Calculations on solid Tl(Me)3 (molecular crystal, space group P-1) with r2SCAN+rVV10//rev-vdW-DF2 (remark: the same calculation in rev-vdW-DF2 missed its lab check on differences between like compounds; melting and decomposition are ignored) yield a decadic logarithm of the saturation pressure p<sub>sat</sub> in Pa at -75 °C of -3.4, a decadic logarithm of the saturation pressure p<sub>sat</sub> in Pa at -25 °C of 0.3, a decadic logarithm of the saturation pressure p<sub>sat</sub> in Pa at 25 °C of 2.7 and a temperature giving 1 Torr saturation vapor pressure over the solid of 285 K.